Calculated properties

formula; case; theory; remark; result
GeH₄ on amorphous HfO₂ with fluorine at 6.7 per nm²; non-dissociative adsorption, θ = 0.84 nm⁻²; ωB97M-V//r2SCAN+rVV10; "not checked against measurements; one small patch, and a learned potential made the glass; the surface is metastable, as it has a lower form"; binding energy to the surface (negative if bound) -0.54 eV
atomic F adsorbed on Al/Rh-terminated RhAl(110) precovered with 7.9 C per nm²; 1.01 nm² cell; optB88-vdW//rev-vdW-DF2; "the same calculation in rev-vdW-DF2 missed its lab check on clean surfaces; the surface itself rearranges; the layer rearranges into a higher form than its reference, and a lower one may exist; an adsorbed state may be short-lived; the layer has a lower arrangement that the search missed; may include a further rebuilding of the surface; the layer is metastable"; "ΔE_ads (negative for stable adsorption) -6.10 eV; adsorption energy relative to that on the clean surface (positive = destabilized) -1.34 eV"
Ti(OiPr)4 adsorbed on fluorinated bixbyite Y2O3(111), with 3.1 bridging F per nm²; non-dissociative adsorption, θ = 0.52 nm⁻²; RPBE-D3//r2SCAN+rVV10; not checked against measurements; binding energy to the surface (negative if bound) -2.50 eV
MeOH adsorbed on bare β-Si3N4(10-10); non-dissociative adsorption, θ = 0.76 nm⁻²; rev-vdW-DF2//r2SCAN+rVV10; not checked against measurements; binding energy to the surface (negative if bound) -1.74 eV
CH3NH2 adsorbed on Al-terminated Ni2Al3(10-11); -; rev-vdW-DF2; this method missed its lab check; "ΔE_ads (negative for stable adsorption) -1.31 eV; formation energy relative to CH₄(g), NH₃(g) and H₂(g) -0.27 eV"
IrF6 adsorbed on Al/Ir-terminated IrAl(110) precovered with 3.9 C2H5 per nm²; 1.02 nm² cell; RPBE//rev-vdW-DF2; the same calculation in rev-vdW-DF2 missed its lab check on clean surfaces; ΔE_ads (negative for stable adsorption) -2.52 eV
SiHMe3 adsorbed on Si0.5Ge0.5(100), with OH on each dimer's Si and H on its Ge, on alternate sides of the row; non-dissociative adsorption, θ = 0.82 nm⁻²; ωB97M-V//r2SCAN+rVV10; "not checked against measurements; one random arrangement of the alloy; at best metastable, as a reacted form is lower in r2SCAN+rVV10"; binding energy to the surface (negative if bound) -0.45 eV
SiH2Cl2 adsorbed on fluorinated α-Al2O3(0001), with 5.1 terminal F and 5.1 bridging F per nm²; coverage 0.73 per nm², intact; RPBE-D3//r2SCAN+rVV10; "not checked against measurements; at best metastable, as a reacted form is lower in r2SCAN+rVV10"; binding energy to the surface (negative if bound) -0.26 eV
AlEt3 adsorbed on hydroxylated bixbyite In2O3(111), with 3.4 bridging OH per nm²; non-dissociative adsorption, θ = 0.56 nm⁻²; rev-vdW-DF2//r2SCAN+rVV10; "not checked against measurements; counts from the monomer, though the vapour can be largely dimers; at best metastable, as a reacted form is lower in r2SCAN+rVV10"; binding energy to the surface (negative if bound) -1.81 eV
W(CH₃)₆* on Si-terminated tetragonal WSi₂(112) with H* preadsorbed at 7.2 nm⁻²; slab cell with a surface area of 1.24 nm²; optB88-vdW//rev-vdW-DF2; the same calculation in rev-vdW-DF2 missed its lab check on clean surfaces; "ΔE_ads (negative for stable adsorption) -0.82 eV; adsorption energy relative to that on the clean surface (positive = destabilized) -0.09 eV"
CH₃CCH adsorbed on the Al/Cu-terminated (001) surface of η2-CuAl, indexed with b < c < a; -; RPBE//rev-vdW-DF2; the same calculation in rev-vdW-DF2 missed its lab check; "ΔE_ads (negative for stable adsorption) -1.35 eV; formation energy referenced to gas-phase CH₄ and H₂ 3.62 eV"
RhF₆ adsorbed on Rh(111) already carrying 7.9 CO adsorbates per square nanometre; slab cell with a surface area of 1.01 nm²; rev-vdW-DF2; this method missed its lab check on clean surfaces; "ΔE_ads (negative for stable adsorption) -3.07 eV; adsorption energy relative to that on the clean surface (positive = destabilized) 1.00 eV"